crystal; case; theory; remark; result
a-InGaZnO (In:Ga:Zn = 5:1:3); "Ga atom (bonded to 4 O; 2.61 Å from the defect) at interstitial H (charge +1; as a hydroxyl; nearest metals In at 2.3 Å, In at 2.5 Å, In at 2.6 Å, Ga at 2.6 Å and In at 3.2 Å)"; HSE06 on r2SCAN geometries; "such values missed their lab check; a learned potential made the glass"; quadrupole coupling C_Q of ⁷¹Ga 14.8 MHz
a-InGaZnO (In:Ga:Zn = 1:3:2); "Ga atom (bonded to 4 O; 3.94 Å from the defect) at interstitial H (charge -1; as a hydroxyl; nearest metals Zn at 2.2 Å, Ga at 2.5 Å, Ga at 2.7 Å, In at 2.8 Å and Ga at 3.0 Å)"; HSE06 on r2SCAN geometries; "such values missed their lab check; a learned potential made the glass; it may ionize in a larger cell; metals trap two of the electrons, and in HSE06 such forms are almost never as stable as charge +1; includes a lasting rearrangement of the glass"; quadrupole coupling C_Q of ⁷¹Ga -12.5 MHz
a-InGaZnO (In:Ga:Zn = 1:2:1); "Ga atom (with a share of the trapped electrons; neighbours O at 2.02, 2.06 and 2.12 Å; nearest metal Ga at 2.85 Å; 3.99 Å from the defect) at interstitial H (charge -1; as a hydroxyl; nearest metals Zn at 2.4 Å, Ga at 2.5 Å, Zn at 2.6 Å, Ga at 2.7 Å and Zn at 2.7 Å)"; r2SCAN; "such values missed their lab check; a learned potential made the glass; it may ionize in a larger cell; metals trap two of the electrons, and in HSE06 such forms are almost never as stable as charge +1"; "quadrupole coupling C_Q of ⁷¹Ga -20.4 MHz; field-gradient asymmetry η 0.70"
amorphous InGaZnO4; "Ga atom (bonded to 4 O; 3.30 Å from the defect) at interstitial H (charge -1; as a hydroxyl; nearest metals Zn at 2.6 Å, Zn at 2.7 Å, In at 2.7 Å, Ga at 3.1 Å and Ga at 3.3 Å)"; r2SCAN; "such values missed their lab check; a learned potential made the glass; metals trap two of the electrons, and in HSE06 such forms are almost never as stable as charge +1; includes a lasting rearrangement of the glass; the sign means little, as η is near 1"; "quadrupole coupling C_Q of ⁷¹Ga 15.0 MHz; field-gradient asymmetry η 0.97"
amorphous In-Ga-Zn oxide (In:Ga:Zn = 4:2:3); "Ga atom (bonded to 5 O; 3.87 Å from the defect) at an O vacancy holding two H (charge 0; as two H on metals; the missing O was bonded to 3 In and 1 Zn; nearest metals Zn at 2.1 Å, In at 2.2 Å, In at 2.3 Å, In at 2.5 Å and Zn at 3.1 Å)"; LAK on r2SCAN geometries; "such values missed their lab check; a learned potential made the glass"; quadrupole coupling C_Q of ⁷¹Ga 8.7 MHz
amorphous Ga2O3; "Ga atom (bonded to 6 O; 3.82 Å from the defect) at an O vacancy holding one H (charge +1; as H on metal; the missing O was bonded to 4 Ga; nearest metals Ga at 1.8 Å, Ga at 2.1 Å, Ga at 2.2 Å, Ga at 2.3 Å and Ga at 3.4 Å)"; r2SCAN; "such values missed their lab check; a learned potential made the glass"; "quadrupole coupling C_Q of ⁷¹Ga -12.3 MHz; field-gradient asymmetry η 0.47"
a-InGaO (In:Ga = 1:2); Ga atom (bonded to 5 O at 1.88 to 1.98 Å), quenched sample no. 2, free of defects; r2SCAN with semicore states; "such values missed their lab check; a learned potential made the glass"; quadrupole coupling C_Q of ⁷¹Ga -20.3 MHz
amorphous In-Ga-Zn oxide (In:Ga:Zn = 4:1:1); "Ga atom (bonded to 4 O; 3.94 Å from the defect) at an O vacancy holding two H (charge +2; as one H on metal and a hydroxyl; the missing O was bonded to 3 In and 1 Ga; nearest metals In at 2.2 Å, In at 2.2 Å, In at 2.3 Å, Ga at 2.4 Å and In at 3.1 Å)"; r2SCAN; "such values missed their lab check; a learned potential made the glass"; "quadrupole coupling C_Q of ⁷¹Ga 12.9 MHz; field-gradient asymmetry η 0.73"
a-InGaO (In:Ga = 1:5); "Ga atom (bonded to 5 O; 4.00 Å from the defect) at an O vacancy holding one H (charge -1; as H on metal; the missing O was bonded to 3 Ga; nearest metals Ga at 1.6 Å, In at 1.8 Å, Ga at 2.1 Å, Ga at 3.1 Å and Ga at 3.4 Å)"; HSE06 on r2SCAN geometries; "such values missed their lab check; a learned potential made the glass; metals trap two of the electrons, and in HSE06 such forms are almost never as stable as charge +1; the sign means little, as η is near 1"; quadrupole coupling C_Q of ⁷¹Ga -12.8 MHz
amorphous In-Ga oxide (In:Ga = 1:1); "Ga atom (bonded to 5 O; 3.54 Å from the defect) at an O vacancy (charge 0; the missing O was bonded to 2 In and 1 Ga; nearest metals In at 1.8 Å, In at 2.3 Å, Ga at 3.0 Å, Ga at 3.1 Å and Ga at 3.3 Å)"; LAK on r2SCAN geometries; "such values missed their lab check; a learned potential made the glass"; quadrupole coupling C_Q of ⁷¹Ga 8.5 MHz
a-GaZnO (Ga:Zn = 5:1); Ga atom (bonded to 4 O at 1.78 to 1.90 Å), quenched sample no. 1, free of defects; LAK on r2SCAN geometries; "such values missed their lab check; a learned potential made the glass; the sign means little, as η is near 1"; quadrupole coupling C_Q of ⁷¹Ga -16.3 MHz
amorphous In-Ga-Zn oxide (In:Ga:Zn = 2:3:1); Ga atom (bonded to 4 O at 1.80 to 1.88 Å), defect-free, quenched sample 1; r2SCAN with semicore states; "such values missed their lab check; a learned potential made the glass"; quadrupole coupling C_Q of ⁷¹Ga 20.4 MHz
a-InGaZnO (In:Ga:Zn = 2:1:1); "Ga atom (bonded to 6 O; 3.79 Å from the defect) at interstitial H (charge +1; as a hydroxyl; nearest metals Zn at 2.2 Å, Ga at 2.4 Å, Zn at 2.4 Å, In at 2.6 Å and In at 2.8 Å)"; HSE06 on r2SCAN geometries; "such values missed their lab check; a learned potential made the glass"; quadrupole coupling C_Q of ⁷¹Ga 9.1 MHz
a-InGaZnO (In:Ga:Zn = 1:4:1); Ga atom (bonded to 4 O at 1.83 to 1.89 Å), quenched sample no. 1, free of defects; LAK on r2SCAN geometries; "such values missed their lab check; a learned potential made the glass"; quadrupole coupling C_Q of ⁷¹Ga -20.4 MHz
amorphous Ga-Zn oxide (Ga:Zn = 1:1); "Ga atom (bonded to 4 O; 3.88 Å from the defect) at interstitial H (charge +1; as a hydroxyl; nearest metals Ga at 2.3 Å, Zn at 2.3 Å, Ga at 2.4 Å, Ga at 2.6 Å and Zn at 2.8 Å)"; HSE06 on r2SCAN geometries; "such values missed their lab check; a learned potential made the glass; the sign means little, as η is near 1"; quadrupole coupling C_Q of ⁷¹Ga 7.9 MHz
amorphous In-Ga-Zn oxide (In:Ga:Zn = 1:3:6); "Ga atom (bonded to 4 O; 3.89 Å from the defect) at interstitial H (charge -1; as H on metal; nearest metals Zn at 1.6 Å, Zn at 1.7 Å, Ga at 2.3 Å, Zn at 2.9 Å and Zn at 3.0 Å)"; LAK on r2SCAN geometries; "such values missed their lab check; a learned potential made the glass; usually not the lowest form at this charge; the sign means little, as η is near 1"; quadrupole coupling C_Q of ⁷¹Ga -22.1 MHz